Calculated properties

| compound | symmetry | functional | remark | ΔH<sub>f</sub> [eV per atom] | experiment |
|---|---|---|---|---|---|
| In2O3 | P-421c | MACE-MPA-0 (machine-learned potential) | - | -1.57 | In2O3 (C-M2O3 type, Ia-3): formation enthalpy = -926 kJ/mol (298 K) |
| GaScBN<sub>3</sub> | Amm2 | r2SCAN+rVV10+SOC | doubtful: it includes the strain energy of another functional's geometry | -0.69 | - |
| TaNbBi<sub>2</sub> | Pc | DFT-PBEsol | - | 0.37 | - |
| Tl<sub>6</sub>GaSb | P-6m2 | DFT-PBE | - | 0.05 | - |
| CSiGe | Cm | SevenNet-0 (machine-learned potential) | doubtful: it relaxed to a cell whose proportions differ from the given one's by over 8% | 0.37 | - |
| InSb<sub>3</sub>S<sub>6</sub> | R3m | PET-OMAD-S+D3(BJ) (machine-learned potential) | - | -0.46 | - |
| FeGa2Te4 | P-42m | DFT-PBE | not the ground state; doubtful: it includes the strain energy of another functional's geometry | -0.16 | - |
| Pt2PdNiSi4 | Pm | DFT-r2SCAN | doubtful: it includes the strain energy of another functional's geometry | -0.60 | - |
| IrPdGe | P-62m | DFT-PBE | - | -0.25 | - |
| MoSeTe | P-6m2 | SevenNet-0+D3(BJ) (machine-learned potential) | - | -0.52 | - |
| Ca2Ge | P63/mmc | DFT-PBEsol | - | -0.60 | - |
| Al<sub>2</sub>PAs | R3m | DFT-PBE | - | -0.55 | - |